H-terminated Si0.5Ge0.5(100)-(2×1), one H per dimer atom, with Cl replacing H at 3.3 nm⁻², recoil ejection of SiCl from the surface, kick along the outward normal to the group SiCl as a whole, which has 3 Si-Ge bonds to the surface and whose Si lies 1.93 Å below the highest atom, 1.22 nm² cell at 0 K, one trajectory after a recoil of 8.046 eV
functional: r²SCAN molecular dynamics
magnetic moment within the SiCl's atomic spheres (at 10.31 fs): 0.00 μB
magnetic moment within the SiCl's atomic spheres (at 23.69 fs): 0.00 μB
magnetic moment within the SiCl's atomic spheres (at 36.5 fs): 0.00 μB
magnetic moment within the SiCl's atomic spheres (at 54.1 fs): 0.10 μB
magnetic moment within the SiCl's atomic spheres (at 73.9 fs): 0.00 μB
magnetic moment within the SiCl's atomic spheres (at 98.1 fs): 0.00 μB